We ran r2SCAN on polar orthorhombic HfO2 (space group Pca2_1) with 3.12% of the cations replaced by Sc and 3.12% by V (unstressed, a single quasi-random Hf30ScVO64 supercell, uniform P reversal in which polar and spacer layers trade places) (remark: not checked against measurements; another path to the same state is lower) and found that its barrier height for polarization switching is 44.8 meV per formula unit.
When hexagonal Laves phase YOs2 is calculated with PBEsol + Boltzmann transport (remark: the same calculation in r2SCAN missed its lab check; the phonons aren't converged; the lattice has imaginary phonons at 295 K in one or more functionals; the mean free path is too short for Boltzmann transport to be reliable), the electron-phonon resistivity at 673 K along [100] is 178 μΩ·cm, the c-axis phonon-limited resistivity at 673 K is 102 μΩ·cm and the direction-averaged phonon-limited resistivity at 673 K is 142 μΩ·cm.
When gaseous GaMe(PH3) (name: methyl(phosphine)gallium) is calculated with binary-encounter-Bethe (BEB) theory on G0W0 levels//ωB97X-D3(BJ) (remark: not checked against measurements), the total EI cross section (50 eV) is 12.3 Å², the total EI cross section (70 eV) is 12.5 Å², the total EI cross section (100 eV) is 11.8 Å², the total EI cross section (200 eV) is 9.07 Å², the total EI cross section (500 eV) is 5.36 Å² and the total EI cross section (1000 eV) is 3.31 Å².
We ran PBEsol on a cluster of 2 Ta atoms on Mo(110) precovered with 0.5 ML of O at threefold sites in a (2×1) pattern (best structure found, including reacted configurations) (remark: the same calculation in r2SCAN+rVV10 missed its lab check; it reacts with the surface, and a lower structure may well be missing) and found that its energy released per atom when isolated adatoms aggregate into the cluster (positive if exothermic) is 1.17 eV, its formation energy per atom with respect to bulk metal is 0.27 eV and its mean adsorption energy per atom relative to free atoms (positive = exothermic) is 8.66 eV.
We ran PBE0-D3(BJ)/SMD//B3LYP-D4 on Si-O bond breaking by H3PO4(aq) in SiO2 modeled as a Si(OH)2F-OSiH3 cluster (6 additional explicit H₂O, etchant at 1 mol L⁻¹, associative reaction path) (remark: this method missed its lab check; the change with temperature is unreliable) and found that its log10 of the reaction rate per bond in 1/s from the Eyring equation at 80 °C with 1 M etchant is 2.1 and its log10 of the reaction rate per bond in 1/s from the Eyring equation at 160 °C with 1 M etchant is 2.0.
When the Mg_Al–V_O pair in rhombohedral LaAlO3 in R-3c (lowest-energy configuration for each charge state) is calculated with HSE06 (remark: rough, as the host's stress is far from linear; not checked against measurements), the lowest principal value of the force dipole tensor at defect charge q = +1, Fermi level at the top of the valence band (positive when it dilates the crystal) is 4.4 eV, the elastic dipole tensor, middle principal component, q = +1, EF at VBM, positive if the defect expands the lattice is 5.5 eV and the largest principal value of the elastic dipole tensor in charge state +1 with the Fermi level at the VBM (positive for lattice expansion) is 8.3 eV.
We ran HSE06 ΔSCF on an O atom (bonded to 3 Al at 1.82 to 1.88 Å; 4.3 Å from the defect's centre; 4.4 Å into the amorphous Al2O3 from the interface at the N face (000-1) of GaN) at interstitial H (charge +1; 2.6 Å into the amorphous Al2O3 from the interface at the Ga face (0001) of GaN) in a stack of Al2O3/GaN(0001) interface (remark: atoms' shifts narrowly missed their lab check; one small model of the interface; the glass has partly ordered) and found that its O 1s chemical shift relative to the same atom in the absence of the defect is 0.30 eV.
We ran PBEsol + Kubo-Greenwood on F randomly substituted for Rh in RhAl in Pm-3m (12% of Rh sites, equivalent to 6.1 per 100 total lattice sites, no thermal vibrations, isotropic average) (remark: many defects may have changed form on relaxing) and found that its residual resistivity ρ0 is 120 μΩ·cm and its specific residual resistivity of the defects ρ0/c is 20 μΩ cm per % of sites.